Calculated properties

monoclinic Cs2CaCd2Te4 (C2/m); SOGGA11; volume per atom: 47 Å³/atom